r²SCAN+rVV10 predicts that the short-circuited RuO2(101)/wz-GaN(0001)/RuO2(101) heterostructure with each electrode terminated by its O plane (8 cation planes thick, rutile RuO2 strained to fit the film, single domain, at the interface that the polarization points toward) (remark: not checked against measurements; the electrode is strained by up to 5.2%; an electrode reconstructed; an interface reacted) has a 2D density of Ga(film)···O(electrode) close contacts of 8.6 per nm², a closest Ga(film)···O(electrode) contact of 1.86 Å, an average Ga–O contact length (Ga in the film, O in the electrode) of 1.91 Å, a 2D density of Ga(film)···Ru(electrode) close contacts of 5.7 per nm², a closest Ga(film)···Ru(electrode) contact of 2.63 Å and an average Ga–Ru contact length (Ga in the film, Ru in the electrode) of 2.78 Å.